{"formula": "orthorhombic W2SiGe", "sg": "Pmmm", "xc": "PBEsol", "DOS within ~0.2 eV of EF [states/eV per atom]": 0.651, "avg. Fermi velocity vF [10⁵ m/s]": 6.570, "polycrystalline shear modulus in the Voigt-Reuss-Hill approximation [GPa]": 74.42, "VRH Young's modulus [GPa]": 200.8, "free-carrier plasma energy averaged over all directions [eV]": 8.131, "⟨ρλ⟩ (orientational average) [10⁻¹⁶ Ω m²]": 5.933}
{"formula": "orthorhombic Ti4ZnCoN2 (titanium zinc cobalt nitride)", "sg": "Amm2", "case": "under biaxial strain of -1.2% in the (010) plane", "xc": "PBEsol", "DOS within ~0.2 eV of EF [states/eV per atom]": 0.586, "strain energy per atom [meV per atom]": 4.674, "mean biaxial stress (tension positive) [GPa]": -5.375}
{"formula": "tetragonal IrNiSb (iridium nickel antimonide)", "sg": "P4/nmm", "xc": "HSEsol", "DOS within ~0.2 eV of EF [states/eV per atom]": 0.088}
{"formula": "tetragonal Ta-Ga-Al compound TaGaAl2", "sg": "I4/mmm", "xc": "r²SCAN", "DOS within ~0.2 eV of EF [states/eV per atom]": 0.121, "free-carrier plasma energy averaged over all directions [eV]": 2.260, "ab-plane unscreened plasma frequency [eV]": 2.413, "Drude plasma energy ħω_p along the c axis [eV]": 1.919, "⟨ρλ⟩ (orientational average) [10⁻¹⁶ Ω m²]": 57.96, "basal-plane ρλ [10⁻¹⁶ Ω m²]": 55.41}
{"formula": "rhombohedral Sr-Mg-Cu compound SrMgCu2", "sg": "R3m", "xc": "optB88-vdW", "DOS within ~0.2 eV of EF [states/eV per atom]": 0.460, "avg. Fermi velocity vF [10⁵ m/s]": 6.292}
{"formula": "Zn2Si", "sg": "Fm-3m", "xc": "HSE06", "DOS within ~0.2 eV of EF [states/eV per atom]": 0.167, "avg. Fermi velocity vF [10⁵ m/s]": 10.47, "polycrystalline shear modulus in the Voigt-Reuss-Hill approximation [GPa]": 33.91, "VRH Young's modulus [GPa]": 88.56, "C11 [GPa]": 108.7, "C12 [GPa]": 59.75}
{"formula": "hexagonal YAlSi (yttrium aluminum silicide)", "sg": "P-6m2", "xc": "LDA", "DOS within ~0.2 eV of EF [states/eV per atom]": 0.142}
{"formula": "hexagonal BaSi2 (barium silicide)", "sg": "P6/mmm", "case": "under uniaxial strain of -0.5% in the [11-20] direction", "xc": "BEEF-vdW", "DOS within ~0.2 eV of EF [states/eV per atom]": 0.634, "avg. Fermi velocity vF [10⁵ m/s]": 5.368, "strain energy per atom [meV per atom]": -0.497, "axial stress under uniaxial loading (tensile positive) [GPa]": 0.298}
{"formula": "rhombohedral ZnRhF6 (zinc rhodium fluoride)", "sg": "R-3", "xc": "vdW-DF-C09", "DOS within ~0.2 eV of EF [states/eV per atom]": 0.820, "spin polarization near the Fermi level [%]": -91.98, "maximum local spin moment [μ_B]": 0.624}
{"formula": "orthorhombic Hf-Mo compound Hf2Mo", "sg": "Cmcm", "xc": "HSE06", "DOS within ~0.2 eV of EF [states/eV per atom]": 0.763}
{"formula": "hexagonal Ti4SeS", "sg": "P-6m2", "case": "lattice fixed to that of Hf4SeS", "xc": "revTPSS", "remark": "doubtful: the average over energy may be far from the value at the Fermi level itself, and can even change the other way", "DOS within ~0.2 eV of EF [states/eV per atom]": 0.877}
{"formula": "VCu", "sg": "Cmmm", "xc": "BEEF-vdW", "DOS within ~0.2 eV of EF [states/eV per atom]": 1.143, "avg. Fermi velocity vF [10⁵ m/s]": 2.620}